r²SCAN+rVV10 predicts that rhombohedral RaAg6Cl8 (R-3) has a calculated Eg (direct) of 2.16 eV and a calculated SOC-corrected band gap of 2.10 eV.